| Formula | Space group | System | Method | Remark | Result |
|---|---|---|---|---|---|
| Ta2O5 | Cmmm | (110) surface, 3.7 Å film | optB88-vdW | doubtful: it includes the strain energy of another functional's geometry | E$_{surf}$ 0.77 J/m^2 |
| Co$_4$GeSi$_3$ | R3, #146 | zinc at the cobalt position (next to 6 Co, 1 Ge and 6 Si), substituted fraction x = 1/16 | DFT-PBE | doubtful | net magnetic moment of the simulation cell (spin only) 0.482 μB; maximum local spin moment 0.039 μB |
| BeGeP$_2$ | I$\bar{4}$2d, #122 | lithium at the beryllium position, substituted fraction x = 1/8 | DFT-PBEsol | doubtful | net magnetic moment of the simulation cell (spin only) 0.171 μB; maximum local spin moment 0.013 μB |
| tetragonal hafnia | - | tantalum at the hafnium position, biaxial ε$_∥$ = +0.5% on (001), doping level 1/8 | DFT-PBEsol | doubtful | energy of substitution 3.75 eV |
| CuAl2S4 | R3m | sheet, 2 layers | vdW-DF-cx | - | cleavage energy 0.86 J/m^2 |
| Ga$_6$N$_5$P | Cm, #8 | - | DFT (LDA) | doubtful: it includes the strain energy of another functional's geometry | heat of formation -0.60 eV/atom |
| Ti4NbRu5 | P4/m | - | DFT-PBEsol | - | unit-cell parameter a 6.858 Å; unit cell dimension c 3.062 Å; density 9.107 g/cm^3; mean nearest-neighbour (NN) spacing 2.637 Å; separation of the closest pair of atoms 2.631 Å |
| Sn2SSe3 | P21/m | sheet, 2 layers | r2SCAN+D3(BJ) | - | conduction band minimum below the vacuum level 5.25 eV |